{"formula": "SiO2", "sg": "I-42d", "xc": "Tersoff (force field)", "relative energy E_rel (reference: C2221 structure) [meV per atom]": -25.22}